Simulation summary

r2SCAN+rVV10 predicts that the (10-14) surface of Pd4H3 (R-3m, rhombohedral) has an E_surf of 1.15 J/m2.
DFT (r2SCAN) gives the (114) surface of ordered Zr0.5Ti1.5As (I4mm, tetragonal) an E_surf of 1.84 J/m2.
r2SCAN+rVV10 gives the (11-20) surface of Bi2TeSe2 (R3m) an E_surf of 0.57 J/m2.
DFT (r2SCAN) gives the (101) surface of Zr4Mo7SeO32 (P1) an E_surf of 0.64 J/m2.
r2SCAN+rVV10 gives the (10-11) surface of Sc2Fe3Ru (P6_3/mmc, hexagonal) an E_surf of 2.42 J/m2.
r2SCAN+rVV10 predicts that the (210) surface of MnP-type RhAs has an E_surf of 1.20 J/m2.
DFT-PBEsol gives the (20-1) surface of La3AgSn3 (C2/m, monoclinic) an E_surf of 0.69 J/m2.
DFT (r2SCAN) gives the (10-1) surface of PbMg16Ti7O32 (C2, monoclinic) (remark: perhaps lowered by a distortion) an E_surf of 1.94 J/m2.
DFT (r2SCAN) gives the (111) surface of Y3Al (Pm-3m, cubic) an E_surf of 1.02 J/m2.
DFT (r2SCAN) predicts that the (10-1) surface of SrGa2O4 (P21) has an E_surf of 1.25 J/m2.
DFT (r2SCAN) predicts that the (221) surface of Ta2MnOs (Fm-3m, cubic) has an E_surf of 2.76 J/m2.
r2SCAN+rVV10 predicts that the (12-30) surface of RbMo3Te3 (P6_3/m, hexagonal) has an E_surf of 0.33 J/m2.
DFT (r2SCAN) gives the (110) surface of pyrochlore Ho2Ge2O7 an E_surf of 1.39 J/m2.
DFT (r2SCAN) gives the (151) surface of LaGeBi (Cmcm) an E_surf of 0.72 J/m2.
DFT-PBEsol predicts that the (010) surface of HfPtZn (Cmcm, orthorhombic) has an E_surf of 1.81 J/m2.
r2SCAN+rVV10 predicts that the (31-2) surface of Y2RhGa3 (Cm, monoclinic) has an E_surf of 1.42 J/m2.
DFT (r2SCAN) predicts that the (10-10) surface of TbPt2Cu3 (P6/mmm, hexagonal) has an E_surf of 1.69 J/m2.
DFT (r2SCAN) predicts that the (110) surface of La16Si11Sb (P-4) has an E_surf of 1.02 J/m2.
DFT (r2SCAN) predicts that the (001) surface of LaCo2Ge2 (I4/mmm, tetragonal) has an E_surf of 1.26 J/m2.
DFT (r2SCAN) gives the (110) surface of Zr2Si (I4/mcm, tetragonal) an E_surf of 2.32 J/m2.
DFT-PBEsol predicts that the (11-1) surface of MgV47N24 (Cm, monoclinic) has an E_surf of 2.83 J/m2.
DFT (r2SCAN) gives the (0001) surface of LuFe4B (P6/mmm, hexagonal) an E_surf of 2.49 J/m2.
r2SCAN+rVV10 gives the (201) surface of CuScTe2 (C2/m, monoclinic) an E_surf of 0.36 J/m2.
DFT (r2SCAN) gives the (01-11) surface of ZrTaN (P3m1, trigonal) an E_surf of 1.97 J/m2.
r2SCAN+rVV10 gives the (11-22) surface of Sc5CuIn3 (P63/mcm) an E_surf of 1.40 J/m2.
DFT (r2SCAN) predicts that the (011) surface of Ti3V (Immm) has an E_surf of 1.89 J/m2.
DFT (r2SCAN) gives the (210) surface of Ti4MoTe4 (I4/m, tetragonal) an E_surf of 0.32 J/m2.
DFT (r2SCAN) predicts that the (10-1) surface of Ge15TcTe8Se8 (P1, triclinic) has an E_surf of 0.22 J/m2.
DFT (r2SCAN) predicts that the (001) surface of ScZr2Bi (I-4, tetragonal) has an E_surf of 1.14 J/m2.
DFT (r2SCAN) predicts that the (110) surface of CsCl-type ScZn has an E_surf of 1.45 J/m2.
DFT (r2SCAN) gives the (010) surface of Ag2In2GeS6 (Cc) an E_surf of 0.50 J/m2.
DFT (r2SCAN) predicts that the (10-12) surface of Hf2Ti3Ge3 (P6_3/mcm, hexagonal) has an E_surf of 1.58 J/m2.